{"compound": "cubic TiRe2Al", "space_group": "Fm-3m, No. 225", "method": "DFT (r2SCAN)", "bulk modulus B0 [GPa]": 237}
{"compound": "B2 PdCu", "method": "DFT (r2SCAN)", "bulk modulus B0 [GPa]": 174}
{"compound": "Ba2NI", "space_group": "P-3m1", "method": "r2SCAN+rVV10", "bulk modulus B0 [GPa]": 40}
{"compound": "orthorhombic MoCoB", "space_group": "Pnma, No. 62", "method": "DFT (r2SCAN)", "bulk modulus B0 [GPa]": 329}
{"compound": "ThTiO4", "space_group": "P21/c", "method": "DFT (r2SCAN)", "bulk modulus B0 [GPa]": 157}
{"compound": "monoclinic YbTh(PO4)2", "space_group": "Pc, No. 7", "method": "DFT (r2SCAN)", "bulk modulus B0 [GPa]": 116}
{"compound": "orthorhombic Fe4AlB4", "space_group": "Immm, No. 71", "method": "DFT (r2SCAN)", "bulk modulus B0 [GPa]": 232}
{"compound": "cubic Ac2CoAlO6", "space_group": "Fm-3m, No. 225", "method": "r2SCAN+U", "bulk modulus B0 [GPa]": 205}
{"compound": "monoclinic CaTh(PO4)2", "space_group": "Pc, No. 7", "method": "DFT (r2SCAN)", "bulk modulus B0 [GPa]": 112}
{"compound": "trigonal KLa4Ti3NbO15", "space_group": "P-3, No. 147", "method": "DFT (r2SCAN)", "bulk modulus B0 [GPa]": 164}
{"compound": "primitive tetragonal YRh4B4", "method": "DFT (r2SCAN)", "bulk modulus B0 [GPa]": 243}
{"compound": "triclinic CsSi4(SeH)3Se7", "space_group": "P1, No. 1", "method": "r2SCAN+rVV10", "bulk modulus B0 [GPa]": 11}
{"compound": "rhombohedral ZrGeF6", "space_group": "R3, No. 146", "method": "DFT (r2SCAN)", "bulk modulus B0 [GPa]": 11}
{"compound": "MgMoN2", "space_group": "P63/mmc", "method": "DFT (r2SCAN)", "bulk modulus B0 [GPa]": 267}
{"compound": "rhombohedral AgAlS2", "space_group": "R-3m, No. 166", "method": "r2SCAN+rVV10", "bulk modulus B0 [GPa]": 81}
{"compound": "cubic LiBaF3", "space_group": "Pm-3m, No. 221", "method": "DFT (r2SCAN)", "bulk modulus B0 [GPa]": 80, "observed": "bulk modulus = 74.24 GPa (single crystal, 293 K, adiabatic, ultrasonic pulse)"}
{"compound": "tetragonal Na2SrGeO4", "space_group": "I-42m, No. 121", "method": "DFT (r2SCAN)", "bulk modulus B0 [GPa]": 73}
{"compound": "tetragonal YbAg4", "space_group": "I4/m, No. 87", "method": "DFT (r2SCAN)", "bulk modulus B0 [GPa]": 78}
{"compound": "orthorhombic Tl3SeCl", "space_group": "Pnma, No. 62", "method": "r2SCAN+rVV10", "bulk modulus B0 [GPa]": 24}
{"compound": "monoclinic Na2Sr2Ti4VSi2O16(PO4)", "space_group": "Pc, No. 7", "method": "DFT (r2SCAN)", "bulk modulus B0 [GPa]": 67}
{"compound": "orthorhombic SrPtO3", "space_group": "Cmcm, No. 63", "method": "DFT (r2SCAN)", "bulk modulus B0 [GPa]": 163}
{"compound": "tetragonal KAlSiS4", "space_group": "I-4, No. 82", "method": "DFT (r2SCAN)", "bulk modulus B0 [GPa]": 28}
{"compound": "tetragonal BaSrH2I2", "space_group": "P4mm, No. 99", "method": "DFT (r2SCAN)", "bulk modulus B0 [GPa]": 23}
{"compound": "tetragonal NaLiIn5", "space_group": "P4/mmm, No. 123", "method": "DFT (r2SCAN)", "bulk modulus B0 [GPa]": 35}
{"compound": "monoclinic Rb2HfSe3", "space_group": "C2/c, No. 15", "method": "r2SCAN+rVV10", "bulk modulus B0 [GPa]": 24}
{"compound": "orthorhombic BaMgH2F2", "space_group": "Cmc21, No. 36", "method": "r2SCAN+rVV10", "bulk modulus B0 [GPa]": 48}
{"compound": "CuGaGe", "space_group": "F-43m", "method": "DFT (r2SCAN)", "bulk modulus B0 [GPa]": 94}
{"compound": "cubic Sn4Po3Te", "space_group": "Pm-3m, No. 221", "method": "DFT (r2SCAN)", "bulk modulus B0 [GPa]": 43}
{"compound": "orthorhombic SrBr2·H2O", "space_group": "Pnma, No. 62", "method": "r2SCAN+rVV10", "bulk modulus B0 [GPa]": 32}
{"compound": "orthorhombic Nd3TaO7", "space_group": "Cmcm, No. 63", "method": "DFT (r2SCAN)", "bulk modulus B0 [GPa]": 141}
{"compound": "cubic Cr3TiN4", "space_group": "Pm-3m, No. 221", "method": "DFT (r2SCAN)", "bulk modulus B0 [GPa]": 273}
{"compound": "BaTeF6", "space_group": "Pm", "method": "DFT (r2SCAN)", "bulk modulus B0 [GPa]": 36}